{"formula": "InGaZnO4 (amorphous)", "case": "O atom (bonded to 2 In and 1 Ga; 2.94 Å from the defect) at an O vacancy holding one H (charge -1; as H on metal; the missing O was bonded to 2 In and 1 Ga; nearest metals Ga at 2.1 Å, Ga at 2.3 Å, In at 2.6 Å, In at 2.8 Å and In at 3.5 Å)", "xc": "LAK on r2SCAN geometries", "remark": "such values missed their lab check; a learned potential made the glass; it may ionize in a larger cell; metals trap two of the electrons, and in HSE06 such forms are almost never as stable as charge +1", "quadrupole coupling C_Q of ¹⁷O [MHz]": 4.54}
{"formula": "interstitial H in amorphous Ga-Zn-O with an Ga/Zn atomic ratio of 1/5", "case": "H bound to Zn/Ga at 1.61/1.72 Å, q = -1, no O closer to H than the one at 2.46 Å", "xc": "DFT-r2SCAN", "remark": "a learned potential made the glass; this method's wavenumbers just missed their lab check", "highest harmonic wavenumber of H [cm-1]": 1788, "Bader charge of H [e]": -0.44}
{"formula": "N-doped amorphous In-Zn-O (one N_O, In:Zn = 2:1)", "case": "O site originally coordinated by three In (2.09, 2.22, 2.25 Å) and one Zn (2.47 Å), E_F at the CBM, referenced to ½N2 and ½O2", "xc": "DFT-r2SCAN", "remark": "a learned potential made the glass; not checked against measurements, and a related check on crystals missed; one site in one model", "formation energy (charge +1) [eV]": 3.75}
{"formula": "N2 adsorbed on dried amorphous SiO2, with strained, exposed Si and 1.4 free OH per nm²", "case": "coverage 0.69 per nm², intact", "xc": "r2SCAN+rVV10", "remark": "one small patch, and a learned potential made the glass; the surface is metastable, as it has a lower form", "deformation energy of the surface [eV]": 0.01, "deformation energy of the adsorbate [eV]": 0.00, "interaction energy of the deformed adsorbate and surface [eV]": -0.21, "nonlocal dispersion term of the adsorption energy [eV]": -0.11, "zero-point energy change on adsorption [eV]": 0.02, "highest harmonic wavenumber of the adsorbate [cm-1]": 2430}